{"formula": "α-quartz SiO2(0001) with 9.7 geminal silanols per nm²", "case": "band of the bend of OH bonded to Si (mixed with the antisymmetric Si-O stretch of OH bonded to Si; motion of the slab's own bonds; the lower in wavenumber of 2 such; 5 modes per cell), 1.4 nm² cell", "xc": "r2SCAN+rVV10", "remark": "such values missed their lab check in r2SCAN+rVV10", "intensity-weighted average harmonic wavenumber [cm^-1]": 1003, "harmonic frequency of the deuterated isotopologue (D replacing H) [cm^-1]": 760}
{"formula": "pristine Si(001)(2×1)", "case": "gain peak (mostly the Si-H stretch of SiH bonded to three Si) in the infrared difference spectrum (after less before, reacting groups only, field normal to the surface, 20 cm-1 line width) of the step SiH2Cl2(g) → SiHCl2* + H* (at the two atoms of one dimer (bare Si and bare Si)), cell covering 2.4 square nanometres", "xc": "r2SCAN+rVV10", "remark": "the product may have lower forms", "harmonic vibrational wavenumber ν̃ [cm^-1]": 2164}
{"formula": "β-Si3N4(0001) functionalized with NH2 at 6.0/nm² and NH at 6.0/nm²", "case": "band of the rock of NH2 bonded to Si (the lower in wavenumber of 2 such; one mode per cell) at the reacting site after the step N-MoF5* + NH3 → N-MoF4(NH2)* + HF (earlier: MoF6 binds at N-H and loses F as HF; one surface proton had also moved), cell covering 1.5 square nanometres", "xc": "rev-vdW-DF2", "remark": "such values missed their lab check in r2SCAN+rVV10; the product may have lower forms; less sure, as it couples to atoms that were held", "harmonic vibrational wavenumber ν̃ [cm^-1]": 750}